KU2Se6 (Immm), Ta substituting for U, 25% Ta by r2SCAN -> electronic DOS in a window of about ±0.4 eV centered on the Fermi energy 0.387 states/eV per atom, spin polarisation of the electronic states near the Fermi level 71.73 %, total spin moment per cell 6.6 μB, largest atomic spin magnetic moment 2.183 μB
Pd11SiIn4 (Cm), close pair by r2SCAN -> electronic DOS in a window of about ±0.4 eV centered on the Fermi energy 0.347 states/eV per atom
VPtGa (#107) by r2SCAN+SOC -> electronic DOS in a window of about ±0.4 eV centered on the Fermi energy 0.732 states/eV per atom
CrPtPdNi (#22), neutral antisite Pd on the Cr sublattice, 32-atom cell by r2SCAN (remark: doubtful) -> electronic DOS in a window of about ±0.4 eV centered on the Fermi energy 0.961 states/eV per atom, spin polarisation of the electronic states near the Fermi level 5.58 %, total spin moment per cell 3.724 μB, largest atomic spin magnetic moment 3.154 μB
Rh2Ag3AuZn6 (#107) by HSE03 -> electronic DOS in a window of about ±0.4 eV centered on the Fermi energy 0.215 states/eV per atom, mixing enthalpy with respect to P4/mmm RhAu2Zn3 and P4/mmm RhAg2Zn3 -6.819 meV atom⁻¹
Y2PdAu3Ga4 (#21), Li incorporated on the Ga sublattice (site 2 of 3), 1 in 12 by PBEsol -> electronic DOS in a window of about ±0.4 eV centered on the Fermi energy 0.526 states/eV per atom
Mo5WAl8 (#38) by r2SCAN -> electronic DOS in a window of about ±0.4 eV centered on the Fermi energy 0.647 states/eV per atom
hexagonal Sb2Te (P-3m1), P substituting for Te (6-fold site), 1 in 12 by r2SCAN+rVV10 -> electronic DOS in a window of about ±0.4 eV centered on the Fermi energy 0.159 states/eV per atom
CaMg2Co9 (R-3m), neutral Mg vacancy, 36-atom cell by r2SCAN -> electronic DOS in a window of about ±0.4 eV centered on the Fermi energy 0.793 states/eV per atom, spin polarisation of the electronic states near the Fermi level -66.01 %, total spin moment per cell 45.22 μB, largest atomic spin magnetic moment 1.937 μB
Zr5Sb3S (#193), Mo incorporated on the Sb sublattice, 1 in 12 by PBEsol -> electronic DOS in a window of about ±0.4 eV centered on the Fermi energy 0.596 states/eV per atom
UCu4Al8 (I4/mmm), Mn substituting for Cu, 1 in 8 by PBEsol (remark: doubtful) -> electronic DOS in a window of about ±0.4 eV centered on the Fermi energy 0.701 states/eV per atom, spin polarisation of the electronic states near the Fermi level 50.64 %, total spin moment per cell 4.137 μB, largest atomic spin magnetic moment 2.056 μB
gold (#225), substitutional Nb impurity, 1 in 27 by PBEsol -> electronic DOS in a window of about ±0.4 eV centered on the Fermi energy 0.487 states/eV per atom
Ba4PdSeI2 (P2/m) by r2SCAN -> electronic DOS in a window of about ±0.4 eV centered on the Fermi energy 0.685 states/eV per atom
Ba4SrB3N6 (Im-3m), K substituting for Ba, 1 in 8 by PBEsol -> electronic DOS in a window of about ±0.4 eV centered on the Fermi energy 0.359 states/eV per atom
LaScCu4 (#65), Fe incorporated on the Cu sublattice, 1 in 16 by r2SCAN -> electronic DOS in a window of about ±0.4 eV centered on the Fermi energy 0.704 states/eV per atom, spin polarisation of the electronic states near the Fermi level -10.18 %, total spin moment per cell 1.844 μB, largest atomic spin magnetic moment 2.814 μB
MgPd6Zn5 (#65), neutral antisite Mg on the Zn sublattice (site 3 of 3), 36-atom cell by r2SCAN -> electronic DOS in a window of about ±0.4 eV centered on the Fermi energy 0.247 states/eV per atom
Zr5BSn3 (#193), neutral Zr monovacancy (17-fold site), 36-atom cell by r2SCAN -> electronic DOS in a window of about ±0.4 eV centered on the Fermi energy 0.606 states/eV per atom
La4Pt (#87), neutral interstitial C, 25-atom cell by HSE06 -> electronic DOS in a window of about ±0.4 eV centered on the Fermi energy 0.962 states/eV per atom
Pt7Cu (Fm-3m), Sn substituting for Cu, 12.5% Sn by SOGGA11 -> electronic DOS in a window of about ±0.4 eV centered on the Fermi energy 1.169 states/eV per atom
LaPdZnGe2 (I-4m2), neutral Zn-on-Pd antisite, 25-atom cell by r2SCAN+SOC (remark: doubtful: the average over energy may be far from the value at the Fermi level itself, and can even change the other way) -> electronic DOS in a window of about ±0.4 eV centered on the Fermi energy 0.234 states/eV per atom
Rb4Fe2S5 (#2), neutral Rb monovacancy (next to 6 S), 44-atom cell by HSE06 (remark: not the ground state) -> electronic DOS in a window of about ±0.4 eV centered on the Fermi energy 0.105 states/eV per atom, spin polarisation of the electronic states near the Fermi level 91.11 %, total spin moment per cell 27 μB, largest atomic spin magnetic moment 3.601 μB
1T-vanadium disulfide by r2SCAN -> electronic DOS in a window of about ±0.4 eV centered on the Fermi energy 0.532 states/eV per atom, spin polarisation of the electronic states near the Fermi level 69.34 %, largest atomic spin magnetic moment 1.092 μB
Nb2MoCN2 (#156), Hf incorporated on the Nb sublattice (next to 3 C and 3 N), 1 in 8 by AM05 -> electronic DOS in a window of about ±0.4 eV centered on the Fermi energy 0.271 states/eV per atom
MgNbPt2 (P4/mmm), neutral H interstitial, 32-atom cell by vdW-DF3-opt2 -> electronic DOS in a window of about ±0.4 eV centered on the Fermi energy 0.425 states/eV per atom
Ca6As3O2 (#69), P incorporated on the As sublattice (8-fold site), 1 in 9 by LDA -> electronic DOS in a window of about ±0.4 eV centered on the Fermi energy 0.516 states/eV per atom
rhombohedral antimony, substitutional Y impurity, 6.25% Y by HSE06 -> electronic DOS in a window of about ±0.4 eV centered on the Fermi energy 0.103 states/eV per atom
indium antimonide (#63) by PBEsol -> electronic DOS in a window of about ±0.4 eV centered on the Fermi energy 0.379 states/eV per atom
TaW3S5Se3 (#156), Mo incorporated on the W sublattice (site 1 of 3), 1 in 9 by r2SCAN -> electronic DOS in a window of about ±0.4 eV centered on the Fermi energy 0.181 states/eV per atom
Ca3Y (#129) by LDA -> electronic DOS in a window of about ±0.4 eV centered on the Fermi energy 1.239 states/eV per atom
ZrTiCSe (#186), neutral C monovacancy, 32-atom cell by MS0 -> electronic DOS in a window of about ±0.4 eV centered on the Fermi energy 0.409 states/eV per atom
Ti6CuGa2 (#189), neutral Ti monovacancy (13-fold site), 27-atom cell by r2SCAN -> electronic DOS in a window of about ±0.4 eV centered on the Fermi energy 1.019 states/eV per atom
Hf2ZrTiN4 (#123), B incorporated on the N sublattice (next to 4 Hf and 2 Zr), 1 in 16 by r2SCAN -> electronic DOS in a window of about ±0.4 eV centered on the Fermi energy 0.378 states/eV per atom